Computed values

With HSE06 hybrid DFT, we obtain for a substitutional Ga dopant in cubic diamond (carbon) (total spin moment of 1 μB in the 0 charge state and 0 μB in the -1 charge state) (remark: such values missed their lab check) an emission FWHM at 0 K for electron capture in charge state 0 of 0.35 eV.
With HISS, we obtain for a Zn vacancy in ZnO (zinc monoxide) (total spin moment of 3 μB in the +1 charge state and 2 μB in the 0 charge state) (remark: such values missed their lab check) an emission FWHM at 0 K for electron capture in charge state +1 of 0.47 eV.
With r2SCAN meta-GGA, we obtain for Hf-site Cr in monoclinic hafnium(IV) oxide (P2<sub>1</sub>/c) (total spin moment of 2 μB in the 0 charge state and 3 μB in the -1 charge state) (remark: such values missed their lab check) an emission FWHM at 0 K for electron capture in charge state 0 of 0.58 eV.
With DD-r²SCAN, we obtain for a vacancy of Si in 4H-SiC (P63mc) (on the quasi-cubic site of Si, net spin 2 μB at charge -2 and 1 μB at charge -3) (remark: such values missed their lab check) an emission FWHM at 0 K for hole capture in charge state -3 of 0.39 eV.
Calculations on Na on Ga's site in wurtzite GaN (P63mc) (net spin 1 μB at charge -1 and 0 μB at charge -2) with r2SCAN meta-GGA (remark: such values missed their lab check) yield an emission FWHM at 0 K for electron capture in charge state -1 of 0.38 eV and an emission FWHM at 0 K for hole capture in charge state -2 of 0.28 eV.
Calculations on a substitutional Se dopant in Si (elemental silicon) (total spin moment of 1 μB in the +1 charge state and 0 μB in the 0 charge state) with r2SCAN meta-GGA (remark: such values missed their lab check) yield an emission FWHM at 0 K for electron capture in charge state +1 of 0.06 eV and an emission FWHM at 0 K for hole capture in charge state 0 of 0.06 eV.
Calculations on Mg on Si's site next to a vacancy of N in beta-Si3N4 (P63/m) (on the N site with 3 Si neighbours at a mean 1.73 Å, net spin 0 μB at charge +1 and 1 μB at charge 0) with HSE06 hybrid DFT (remark: one charge is never the lowest (negative U); such values missed their lab check) yield an emission FWHM at 0 K for electron capture in charge state +1 of 0.63 eV.
With r2SCAN meta-GGA, we obtain for Al-site Y adjacent to an Al vacancy in AlN (aluminium nitride) (total spin moment of 3 μB in the 0 charge state and 2 μB in the -1 charge state) (remark: the spin is unsure; such values missed their lab check) an emission FWHM at 0 K for electron capture in charge state 0 of 0.43 eV and an emission FWHM at 0 K for hole capture in charge state -1 of 0.39 eV.